rev-vdW-DF2 gives Ge4SSeTe2 (R3m) (-0.5% biaxial strain in the (0001) plane) an E_strained − E_unstrained of 0.364 meV atom⁻¹ and an avg. in-plane stress (+ = tension) of -0.458 GPa.

r²SCAN gives ferroelectric LiO3Ta (R3c) ((10-10) in-plane biaxial strain of +0.8%) an E_strained − E_unstrained of 1.277 meV atom⁻¹ and an avg. in-plane stress (+ = tension) of 2.406 GPa.

MS-PBEl predicts that ordered Cd0.2Hg0.4Zn0.4Se (R3m) ((0001) in-plane biaxial strain of +2.4%) has an E_strained − E_unstrained of 8.279 meV atom⁻¹ and an avg. in-plane stress (+ = tension) of 2.007 GPa.

r²SCAN gives GeSi2 (I-4m2) (under uniaxial strain of -2.4% in the [001] direction) an E_strained − E_unstrained of 4.717 meV atom⁻¹ and an axial stress under uniaxial loading (tensile positive) of -2.906 GPa.

r²SCAN predicts that AgBi3S6 (P-1) (under uniaxial strain of +1.6% in the [010] direction) has an E_strained − E_unstrained of 1.397 meV atom⁻¹ and an axial stress under uniaxial loading (tensile positive) of 1.149 GPa.

GGA-PBEsol predicts that AuBiCa2 (Fm-3m) ((001) in-plane biaxial strain of -1.5%) has an E_strained − E_unstrained of 4.125 meV atom⁻¹ and an avg. in-plane stress (+ = tension) of -1.642 GPa.

r²SCAN predicts that AgAl2NaS4 (I-4) (+2% biaxial strain parallel to (001), zero out-of-plane strain) has an E_strained − E_unstrained of 6.757 meV atom⁻¹ and an avg. in-plane stress (+ = tension) of 2.353 GPa.

r²SCAN predicts that CaMg5P4 (P-3m1) (+2.4% biaxial strain in the (0001) plane) has an E_strained − E_unstrained of 10.90 meV atom⁻¹ and an avg. in-plane stress (+ = tension) of 3.409 GPa.

r²SCAN predicts that SnSi3 (Imm2) (-0.8% uniaxial strain along [001]) has an E_strained − E_unstrained of 0.646 meV atom⁻¹ and an axial stress under uniaxial loading (tensile positive) of -1.104 GPa.

r²SCAN gives BaBr6Ca2 (P-31m) (under uniaxial strain of +2.4% in the [0001] direction) an E_strained − E_unstrained of 0.847 meV atom⁻¹ and an axial stress under uniaxial loading (tensile positive) of 0.308 GPa.

HISS gives CGe5 (P2_1) (+4.5% axial strain along [010] at fixed cross-section) (remark: doubtful: it relaxed to a cell whose proportions differ from the given one's by over 8%) an E_strained − E_unstrained of 11.70 meV atom⁻¹ and an axial stress under uniaxial loading (tensile positive) of 4.894 GPa.

r²SCAN gives ordered Rb0.5K0.5O (C2/c) (under uniaxial strain of +2.25% in the [001] direction) an E_strained − E_unstrained of 0.971 meV atom⁻¹ and an axial stress under uniaxial loading (tensile positive) of 0.694 GPa.

PET-OMat-S+D3(BJ) (machine-learned potential) gives ordered HgS0.25Se0.25Te0.5 (I-42m) (+2.4% axial strain along [110] at fixed cross-section) an E_strained − E_unstrained of 3.780 meV atom⁻¹ and an axial stress under uniaxial loading (tensile positive) of 1.574 GPa.

optB88-vdW gives Au3RbSi (R3m) ((11-20) in-plane biaxial strain of +1%) an E_strained − E_unstrained of 1.274 meV atom⁻¹ and an avg. in-plane stress (+ = tension) of 0.873 GPa.

GGA-PBEsol gives ordered In0.2Ga0.8Sb (R3m) ((0001) in-plane biaxial strain of +1.2%) an E_strained − E_unstrained of 2.646 meV atom⁻¹ and an avg. in-plane stress (+ = tension) of 1.137 GPa.

rigid-ion Morse (force field) gives MgO3Zn2 (P3m1) (+3% biaxial strain parallel to (0001), zero out-of-plane strain) an E_strained − E_unstrained of 19.92 meV atom⁻¹ and an avg. in-plane stress (+ = tension) of 8.396 GPa.